Within r2SCAN-D4//ωB97X-D3(BJ), the reactant complex of the gas-phase ligand exchange Co(acac)2 + BCl3 → Co(acac)Cl + BCl2OC(CH3)(CHC(CH3)(O)) (quartet; acac: acetylacetonate) (remark: not checked against measurements) is found to have a 298 K enthalpy referenced to the isolated reactants of -24.8 kJ mol⁻¹.
the reactant complex of the gas-phase abstraction TiCl4 + GeH3 → TiCl3 + GeH3Cl (doublet) was studied in r2SCAN-D4//ωB97X-D3(BJ) (remark: not checked against measurements), where its 298 K enthalpy referenced to the isolated reactants equals -2.0 kJ mol⁻¹.
Within PBE0-D3(BJ)//ωB97X-D3(BJ), the reactant complex of the gas-phase insertion WBr5 + SiHCl → W(SiHBrCl)Br4 (doublet) (remark: not checked against measurements; strong spin-orbit coupling is left out) is found to have a 298 K enthalpy referenced to the isolated reactants of -132.3 kJ mol⁻¹.
Within PBE0-D3(BJ)//ωB97X-D3(BJ), the reactant complex of the gas-phase oxidative addition Rh(hfac)(CO) + CH3OH → RhH(CH3O)(hfac)(CO) (singlet; hfac: hexafluoroacetylacetonate) (remark: not checked against measurements) is found to have a 298 K enthalpy referenced to the isolated reactants of -120.1 kJ mol⁻¹.